First-principles data

Calculations on an O atom (bonded to 3 Ga; 2.60 Å from the defect) at interstitial H (charge -1; as a hydroxyl; nearest metals Ga at 2.5 Å, Ga at 2.6 Å, Zn at 2.6 Å, Ga at 2.8 Å and Zn at 2.9 Å) in amorphous phase of InGaZnO4 (270 K/ps quench) with HSE06 on r2SCAN geometries (remark: such values missed their lab check; a learned potential made the glass; it may ionize in a larger cell; metals trap two of the electrons, and in HSE06 such forms are almost never as stable as charge +1) yield a quadrupole coupling C_Q of ¹⁷O of 4.94 MHz. With LAK on r2SCAN geometries, we obtain for an O atom (bonded to 2 In and 1 Ga; 1.50 Å from the defect) at interstitial H (charge +1; as a hydroxyl; nearest metals Ga at 2.4 Å, In at 2.5 Å, Ga at 2.5 Å, In at 2.5 Å and In at 2.6 Å) in indium gallium oxide (amorphous, 3 In per 1 Ga) (remark: such values missed their lab check; a learned potential made the glass; the structure isn't a minimum in HSE06) a quadrupole coupling C_Q of ¹⁷O of 2.99 MHz. With HSE06 on r2SCAN geometries, we obtain for an O atom (neighbours Zn at 1.90 Å (which has 4 O), Zn at 1.93 Å (4 O), In at 2.08 Å (5 O); 2.77 Å from the defect) at an O vacancy holding two H (charge 0; as two H on metals; the missing O was bonded to 1 In and 3 Zn; nearest metals Zn at 1.9 Å, Zn at 2.1 Å, Zn at 2.2 Å, In at 2.3 Å and Zn at 3.0 Å) in indium zinc oxide (amorphous, 1 In per 3 Zn) (remark: such values missed their lab check; a learned potential made the glass) a quadrupole coupling C_Q of ¹⁷O of 5.14 MHz and a field-gradient asymmetry η of 0.57. With LAK on r2SCAN geometries, we obtain for an O atom (bonded to 2 Ga and 2 Zn; 2.91 Å from the defect) at an O vacancy holding two H (charge 0; as two H on metals; the missing O was bonded to 3 Ga; nearest metals Ga at 1.6 Å, Ga at 2.2 Å, Ga at 3.1 Å, Zn at 3.2 Å and Ga at 3.3 Å) in gallium zinc oxide (amorphous, 2 Ga per 1 Zn) (remark: such values missed their lab check; a learned potential made the glass) a quadrupole coupling C_Q of ¹⁷O of -2.86 MHz. With HSE06 on r2SCAN geometries, we obtain for an O atom (bonded to 1 Ga and 3 Zn at 1.82 to 2.01 Å) in a-In–Ga–Zn–O with cation ratio In:Ga:Zn = 1:1:4 (undefected host, quenched structure no. 3) (remark: such values missed their lab check; a learned potential made the glass) a quadrupole coupling C_Q of ¹⁷O of -3.07 MHz. With HSE06 on r2SCAN geometries, we obtain for an O atom (bonded to 3 Ga; 3.63 Å from the defect) at interstitial H (charge -1; as a hydroxyl; nearest metals Ga at 2.4 Å, Ga at 2.4 Å, Ga at 2.5 Å, Ga at 2.8 Å and Ga at 3.2 Å) in Ga2O3 in the amorphous state (remark: such values missed their lab check; a learned potential made the glass; metals trap two of the electrons, and in HSE06 such forms are almost never as stable as charge +1; includes a lasting rearrangement of the glass) a quadrupole coupling C_Q of ¹⁷O of 5.21 MHz. Calculations on an O atom (bonded to 4 Zn; 3.03 Å from the defect) at an O vacancy holding two H (charge +2; as one H on metal and a hydroxyl; the missing O was bonded to 1 In, 1 Ga and 2 Zn; nearest metals Ga at 1.9 Å, Zn at 2.0 Å, Zn at 2.2 Å, In at 3.1 Å and Ga at 3.5 Å) in a-In–Ga–Zn–O with cation ratio In:Ga:Zn = 1:3:6 with r²SCAN (remark: such values missed their lab check; a learned potential made the glass) yield a quadrupole coupling C_Q of ¹⁷O of -0.88 MHz and a field-gradient asymmetry η of 0.29. Calculations on an O atom (bonded to 3 In; 3.43 Å from the defect) at an O vacancy (charge 0; the missing O was bonded to 1 In, 1 Ga and 1 Zn; nearest metals Ga at 1.5 Å, Zn at 1.6 Å, In at 2.2 Å, Zn at 3.3 Å and Zn at 3.4 Å) in a-In–Ga–Zn–O with cation ratio In:Ga:Zn = 2:1:2 with r²SCAN (remark: such values missed their lab check; a learned potential made the glass) yield a quadrupole coupling C_Q of ¹⁷O of 2.59 MHz and a field-gradient asymmetry η of 0.77. With HSE06 on r2SCAN geometries, we obtain for an O atom (bonded to 2 In and 1 Ga at 1.83 to 2.15 Å) in a-In–Ga–Zn–O with cation ratio In:Ga:Zn = 2:1:1 (undefected host, quenched structure no. 6) (remark: such values missed their lab check; a learned potential made the glass) a quadrupole coupling C_Q of ¹⁷O of 4.19 MHz. Calculations on an O atom (bonded to 2 Ga and 1 Zn; 3.61 Å from the defect) at interstitial H (charge +1; as a hydroxyl; nearest metals Ga at 2.4 Å, Ga at 2.4 Å, Ga at 2.7 Å, Ga at 2.8 Å and Ga at 3.2 Å) in amorphous In-Ga-Zn oxide (In:Ga:Zn = 1:2:1) with r²SCAN (remark: such values missed their lab check; a learned potential made the glass; includes a lasting rearrangement of the glass) yield a quadrupole coupling C_Q of ¹⁷O of 4.97 MHz and a field-gradient asymmetry η of 0.37. Calculations on an O atom (bonded to 2 In, 1 Ga and 1 Zn; 3.69 Å from the defect) at an O vacancy holding two H (charge 0; as two H on metals; the missing O was bonded to 3 In and 1 Zn; nearest metals In at 2.1 Å, Zn at 2.3 Å, In at 2.5 Å, In at 2.6 Å and Zn at 3.4 Å) in a-In–Ga–Zn–O with cation ratio In:Ga:Zn = 1:1:2 with r²SCAN (remark: such values missed their lab check; a learned potential made the glass; includes a lasting rearrangement of the glass) yield a quadrupole coupling C_Q of ¹⁷O of -2.68 MHz and a field-gradient asymmetry η of 0.69. With HSE06 on r2SCAN geometries, we obtain for an O atom (bonded to 3 In and 1 Zn; 3.01 Å from the defect) at an O vacancy (charge 0; the missing O was bonded to 3 In and 1 Zn; nearest metals Zn at 1.9 Å, In at 2.1 Å, In at 2.2 Å, In at 2.7 Å and Zn at 3.3 Å) in indium zinc oxide (amorphous, 1 In per 1 Zn) (remark: such values missed their lab check; a learned potential made the glass; the structure isn't a minimum in HSE06; it may ionize in a larger cell) a quadrupole coupling C_Q of ¹⁷O of 2.16 MHz. With r²SCAN, we obtain for an O atom (bonded to 1 In, 1 Ga and 1 Zn at 1.80 to 2.12 Å) in a-In–Ga–Zn–O with cation ratio In:Ga:Zn = 1:4:1 (undefected host, quenched structure no. 1) (remark: such values missed their lab check; a learned potential made the glass) a quadrupole coupling C_Q of ¹⁷O of 4.00 MHz and a field-gradient asymmetry η of 0.58. Calculations on an O atom (bonded to 2 In and 1 Ga; 2.63 Å from the defect) at interstitial H (charge -1; as H on metal; nearest metals Ga at 1.8 Å, In at 1.8 Å, In at 2.9 Å, Ga at 3.0 Å and Ga at 3.3 Å) in indium gallium oxide (amorphous, 2 In per 1 Ga) with LAK on r2SCAN geometries (remark: such values missed their lab check; a learned potential made the glass; usually not the lowest form at this charge; the sign means little, as η is near 1) yield a quadrupole coupling C_Q of ¹⁷O of -3.71 MHz.